Simulation summary

| crystal | case | functional | remark | result |
|---|---|---|---|---|
| hydroxylated (-111) surface of monoclinic HfO₂ with 2.3 terminal and 2.3 bridging OH groups per nm² | F atom (bonded to C) of intact adsorbed CF2, θ = 0.76 nm⁻² | r2SCAN ΔSCF on r2SCAN+rVV10 geometries | its lab check passed, but had no case like this; at best metastable, as a reacted form is lower; a bond of the surface opens | F 1s core ionization energy (relative to the vacuum level of the surface with no adsorbate, calibrated using one experimental peak) 691.25 eV |
| bare W(110) surface | F atom (bonded to W, and to W of the surface; one of 3 alike) of intact adsorbed WF6, θ = 0.88 nm⁻² | RPBE ΔSCF on r2SCAN+rVV10 geometries | its lab check passed, but had no case like this; at best metastable, as a reacted form is lower | E_B(F 1s) (E_F = 0, calibrated to one experimental line) 684.86 eV |